Q: What does PBEsol give for Cs2Pb2Cl3IBr2 (space group Pmm2) (remark: doubtful: the cell and its end members may not have kept one structure)?
A: The mixing energy relative to Cs2Pb2Cl3Br3 and Cs2Pb2Cl3I3 in the Pmmm structure is 5.091 meV atom⁻¹.